## MoSTe (P6₃mc), two-dimensional crystal, 3-layer slab
r²SCAN+D3(BJ) results
mean distance to the nearest neighbour: 2.518 Å
height between the outermost atoms: 16.54 Å
mean spacing of the layers: 6.598 Å

## (0001)-oriented Ga₂Li₃ surface (R3̄m), 4.6-Å-thick slab
GGA-PBEsol results
remark: doubtful
mean distance to the nearest neighbour: 2.583 Å
shortest distance between two atoms: 2.562 Å

## Ba2LaTaO6 (C2/m), (010) surface, 9.1 Å film
GGA-PBEsol results
mean distance to the nearest neighbour: 2.140 Å
distance between the film's outermost nuclei: 8.483 Å
shortest distance between two atoms: 1.872 Å

## (110)-oriented SiO₂ surface (C222₁), 12.9-Å-thick slab
DFT-LDA results
mean distance to the nearest neighbour: 1.592 Å
distance between the film's outermost nuclei: 10.45 Å
shortest distance between two atoms: 1.536 Å

## Ta₂AsP, (010)-oriented film, thickness ≈ 8 Å, indexed as {100} in the underlying tetragonal cell, Ge substituted for the outermost As
DFT-LDA results
mean distance to the nearest neighbour: 2.503 Å
height between the outermost atoms: 7.224 Å
distance from a replaced site to the nearest atom of the rest of the film: 2.641 Å

## Cd2SnO4 (Pbam), (010) surface, 5.0 Å film
GGA-PBEsol results
mean distance to the nearest neighbour: 2.084 Å
distance between the film's outermost nuclei: 3.492 Å
shortest distance between two atoms: 2.051 Å

## (100)-oriented TiHfN surface (Cmmm), 7.0-Å-thick slab
GGA-PBEsol results
mean distance to the nearest neighbour: 2.097 Å
distance between the film's outermost nuclei: 5.978 Å
shortest distance between two atoms: 1.989 Å

## (010)-oriented GaCa₂Sb surface (Amm2), 4.6-Å-thick slab
GGA-PBEsol results
mean distance to the nearest neighbour: 2.859 Å
distance between the film's outermost nuclei: 2.643 Å
shortest distance between two atoms: 2.713 Å

## BP, two-dimensional crystal
GGA-PBE results
mean distance to the nearest neighbour: 1.857 Å
height between the outermost atoms: 0.000 Å
mean distance from P to its 3 nearest neighbours: 1.857 Å

## (100)-oriented Al₂Sc₃N₅ surface (C2/m), 17.6-Å-thick slab
GGA-PBEsol results
mean distance to the nearest neighbour: 2.048 Å
distance between the film's outermost nuclei: 16.44 Å
shortest distance between two atoms: 1.856 Å

## Heusler LiAg2Sn (Fm-3m), (110) surface, 9.3 Å film
GGA-PBEsol results
mean distance to the nearest neighbour: 2.774 Å
distance between the film's outermost nuclei: 7.702 Å
shortest distance between two atoms: 2.754 Å

## Sr₄As₂O, (100)-oriented film, around 7 Å in thickness, indices relative to the ordered structure's axes, outermost Sr exchanged for Ba
GGA-PBE results
mean distance to the nearest neighbour: 2.763 Å
height between the outermost atoms: 5.919 Å
distance from a replaced site to the nearest atom of the rest of the film: 2.491 Å

## (001)-oriented PdNi₂Sb₄ surface (C2/m), 15.9-Å-thick slab
GGA-PBEsol results
mean distance to the nearest neighbour: 2.573 Å
distance between the film's outermost nuclei: 14.10 Å
shortest distance between two atoms: 2.428 Å

## (110)-oriented NbTi₃N₄ surface (P4/mmm), 8.6-Å-thick slab
GGA-PBE results
mean distance to the nearest neighbour: 2.073 Å
distance between the film's outermost nuclei: 6.939 Å
shortest distance between two atoms: 1.979 Å

## (0001)-oriented Fe₂O₃ surface (R3̄c), 6.6-Å-thick slab
GGA-PBEsol results
mean distance to the nearest neighbour: 1.837 Å
distance between the film's outermost nuclei: 5.163 Å
shortest distance between two atoms: 1.802 Å

## (010)-oriented Zn₂CdMgO₄ surface (Cm), 6.6-Å-thick slab
GGA-PBEsol results
mean distance to the nearest neighbour: 1.937 Å
distance between the film's outermost nuclei: 5.252 Å
shortest distance between two atoms: 1.874 Å

## (112̄0)-oriented Pb₃C₂Ge surface (P3m1), 6.0-Å-thick slab
GGA-PBE results
mean distance to the nearest neighbour: 2.190 Å
distance between the film's outermost nuclei: 5.860 Å
shortest distance between two atoms: 1.283 Å

## (112̄0)-oriented Na₃ClI₂ surface (P3̄m1), 8.8-Å-thick slab
GGA-PBE results
mean distance to the nearest neighbour: 2.919 Å
distance between the film's outermost nuclei: 7.226 Å
shortest distance between two atoms: 2.724 Å

## (001)-oriented MnP-type PtGe surface, 9.1-Å-thick slab
r²SCAN results
mean distance to the nearest neighbour: 2.484 Å
distance between the film's outermost nuclei: 8.375 Å
shortest distance between two atoms: 2.447 Å

## (010)-oriented TiSi surface (Cmmm), 4.1-Å-thick slab
GGA-PBEsol results
mean distance to the nearest neighbour: 2.595 Å
distance between the film's outermost nuclei: 2.077 Å
shortest distance between two atoms: 2.571 Å

## (112̄0)-oriented WHfN₂ surface (P6̄m2), 3.7-Å-thick slab
GGA-PBE results
mean distance to the nearest neighbour: 2.041 Å
distance between the film's outermost nuclei: 2.525 Å
shortest distance between two atoms: 2.018 Å

## (001)-oriented α-VNaO₃ surface, 11.1-Å-thick slab
GGA-PBEsol results
mean distance to the nearest neighbour: 1.807 Å
distance between the film's outermost nuclei: 9.926 Å
shortest distance between two atoms: 1.620 Å

## MgLa2TiO6 (P21/c), (010) surface, 8.4 Å film
GGA-PBEsol results
mean distance to the nearest neighbour: 2.017 Å
distance between the film's outermost nuclei: 7.465 Å
shortest distance between two atoms: 1.832 Å

## TiO2-II (Pbcn), (001) surface, 9.9 Å film
GGA-PBE results
mean distance to the nearest neighbour: 1.835 Å
distance between the film's outermost nuclei: 9.002 Å
shortest distance between two atoms: 1.814 Å

## (100)-oriented LiSbTe₂ surface (P4̄2₁m), 7.3-Å-thick slab
GGA-PBEsol results
mean distance to the nearest neighbour: 2.743 Å
distance between the film's outermost nuclei: 6.679 Å
shortest distance between two atoms: 2.693 Å

## (100)-oriented Hf₄CN₂ surface (I4/mmm), 8.9-Å-thick slab
DFT-LDA results
mean distance to the nearest neighbour: 2.183 Å
distance between the film's outermost nuclei: 6.816 Å
shortest distance between two atoms: 2.126 Å

## (112̄0)-oriented delta1-MoN surface, 7.2-Å-thick slab
GGA-PBE results
mean distance to the nearest neighbour: 2.122 Å
distance between the film's outermost nuclei: 5.613 Å
shortest distance between two atoms: 2.069 Å

## (100)-oriented PdF₄ surface (I4₁md), 9.9-Å-thick slab
GGA-PBEsol results
mean distance to the nearest neighbour: 1.893 Å
distance between the film's outermost nuclei: 9.502 Å
shortest distance between two atoms: 1.848 Å

## (110)-oriented AlSc₄N₅ surface (I4/mmm), 8.9-Å-thick slab
GGA-PBE results
mean distance to the nearest neighbour: 2.122 Å
distance between the film's outermost nuclei: 6.702 Å
shortest distance between two atoms: 1.995 Å

## ZnAl3C3 (R3m), (11-20) surface, 8.4 Å film
GGA-PBEsol results
mean distance to the nearest neighbour: 1.958 Å
distance between the film's outermost nuclei: 6.875 Å
shortest distance between two atoms: 1.920 Å

## (101̄0)-oriented NiMnTe₂ surface (P3̄m1), 14.1-Å-thick slab
GGA-PBE results
mean distance to the nearest neighbour: 2.668 Å
distance between the film's outermost nuclei: 12.97 Å
shortest distance between two atoms: 2.593 Å

## HfO₂, (100)-oriented film, ~10 Å thick, outermost O replaced by S
GGA-PBE results
mean distance to the nearest neighbour: 2.087 Å
height between the outermost atoms: 11.41 Å
distance from a replaced site to the nearest atom of the rest of the film: 2.375 Å